Calculated properties

With r²SCAN, we obtain for an In atom (bonded to 4 O; to 5 O without the defect; 2.49 Å from the defect) at an O vacancy with one H 2.5 Å away (charge -1; as H on metal; the missing O was bonded to 3 In; the metals nearest to the vacant site are In at 1.7 Å, In at 2.0 Å, In at 2.5 Å, In at 3.3 Å and In at 4.0 Å) in In₂O₃ in the amorphous phase (remark: not checked against measurements; a learned potential made the glass; it may ionize in a larger cell; metals trap two of the electrons, and in HSE06 such forms are almost never as stable as charge +1; without the cell's charged background, about 0.2 eV higher per unit of positive charge; with the core hole its sign may differ) an initial-state In 1s binding energy relative to the average for indium in the defect-free film of 0.27 eV and an initial-state indium 1s core-electron binding energy minus that of the same atom without the defect of 0.54 eV.
Calculations on an In atom (bonded to 6 O; 2.65 Å from the defect) (the lower in shift of 2 such) at interstitial H (charge -1; as a hydroxyl; nearest metals Zn at 2.4 Å, In at 2.6 Å, In at 2.6 Å, In at 2.7 Å and In at 2.9 Å) in amorphous oxide of In and Zn in the atomic ratio 5:1 with r²SCAN (remark: not checked against measurements; a learned potential made the glass; metals trap two of the electrons, and in HSE06 such forms are almost never as stable as charge +1; includes a lasting rearrangement of the glass; without the cell's charged background, about 0.2 eV higher per unit of positive charge; with the core hole its sign may differ) yield an initial-state In 1s binding energy relative to the average for indium in the defect-free film of -0.42 eV and an initial-state indium 1s core-electron binding energy minus that of the same atom without the defect of -0.21 eV.
Calculations on an In atom (bonded to 5 O; 2.97 Å from the defect) at an O vacancy (charge +2; the missing O was bonded to 4 In; nearest metals In at 2.1 Å, In at 2.2 Å, In at 2.5 Å, In at 2.7 Å and In at 3.0 Å) in amorphous indium gallium zinc oxide with an atomic ratio of In:Ga:Zn = 10:1:1 with r²SCAN (remark: not checked against measurements; a learned potential made the glass; includes a lasting rearrangement of the glass; without the cell's charged background, about 0.2 eV higher per unit of positive charge; with the core hole its sign may differ) yield an initial-state In 1s binding energy relative to the average for indium in the defect-free film of 0.62 eV and an initial-state indium 1s core-electron binding energy minus that of the same atom without the defect of 0.27 eV.
With r²SCAN, we obtain for an In atom (bonded to 4 O; to 6 O without the defect; 2.73 Å from the defect) at an O vacancy (charge +2; the missing O was bonded to 4 In; nearest metals In at 2.2 Å, In at 2.4 Å, In at 2.6 Å, In at 2.7 Å and In at 3.5 Å) in amorphous oxide of In and Ga in the atomic ratio 2:1 (remark: not checked against measurements; a learned potential made the glass; without the cell's charged background, about 0.2 eV higher per unit of positive charge; with the core hole its sign may differ) an initial-state In 1s binding energy relative to the average for indium in the defect-free film of 0.23 eV and an initial-state indium 1s core-electron binding energy minus that of the same atom without the defect of 0.18 eV.
With r²SCAN, we obtain for an In atom (bonded to 5 O; to 6 O without the defect; 2.63 Å from the defect) at an O vacancy (charge 0; the missing O was bonded to 3 In and 1 Ga; nearest metals Ga at 1.6 Å, In at 2.1 Å, In at 2.3 Å, In at 2.6 Å and In at 3.2 Å) in amorphous oxide of In and Ga in the atomic ratio 1:1 (remark: not checked against measurements; a learned potential made the glass; with the core hole its sign may differ) an initial-state In 1s binding energy relative to the average for indium in the defect-free film of 0.07 eV and an initial-state indium 1s core-electron binding energy minus that of the same atom without the defect of 0.05 eV.
Calculations on an In atom (with a share of the trapped electrons; neighbours O at 2.07, 2.26, 2.37 and 2.56 Å; nearest metal In at 2.82 Å; 3.34 Å from the defect) at interstitial H (charge -1; as a hydroxyl; nearest metals In at 2.6 Å, Ga at 2.7 Å, In at 2.8 Å, Ga at 2.8 Å and In at 2.8 Å) in amorphous indium gallium zinc oxide with an atomic ratio of In:Ga:Zn = 2:2:1 with r²SCAN (remark: not checked against measurements; a learned potential made the glass; metals trap two of the electrons, and in HSE06 such forms are almost never as stable as charge +1; includes a lasting rearrangement of the glass; without the cell's charged background, about 0.2 eV higher per unit of positive charge; with the core hole its sign may differ) yield an initial-state In 1s binding energy relative to the average for indium in the defect-free film of 0.13 eV and an initial-state indium 1s core-electron binding energy minus that of the same atom without the defect of 0.39 eV.
Calculations on an In atom (bonded to 6 O; 3.84 Å from the defect) at interstitial H (charge +1; as a hydroxyl; nearest metals Ga at 2.5 Å, In at 2.6 Å, In at 2.9 Å, In at 3.0 Å and In at 3.1 Å) in amorphous oxide of In and Ga in the atomic ratio 3:1 with r²SCAN (remark: not checked against measurements; a learned potential made the glass; without the cell's charged background, about 0.2 eV higher per unit of positive charge; with the core hole its sign may differ) yield an initial-state In 1s binding energy relative to the average for indium in the defect-free film of 0.10 eV and an initial-state indium 1s core-electron binding energy minus that of the same atom without the defect of 0.18 eV.
With r²SCAN, we obtain for an In atom (with a share of the trapped electrons; neighbours O at 2.09, 2.13 and 2.20 Å; nearest metal In at 2.93 Å; 4.35 Å from the defect) at an O vacancy holding one H (charge -1; as H on metal; the missing O was bonded to 2 In and 1 Ga; nearest metals Ga at 1.9 Å, In at 2.3 Å, In at 2.3 Å, In at 3.3 Å and In at 3.5 Å) in amorphous indium gallium zinc oxide with an atomic ratio of In:Ga:Zn = 3:2:1 (remark: not checked against measurements; a learned potential made the glass; it may ionize in a larger cell; metals trap two of the electrons, and in HSE06 such forms are almost never as stable as charge +1; without the cell's charged background, about 0.2 eV higher per unit of positive charge; with the core hole its sign may differ) an initial-state In 1s binding energy relative to the average for indium in the defect-free film of -0.20 eV and an initial-state indium 1s core-electron binding energy minus that of the same atom without the defect of -0.36 eV.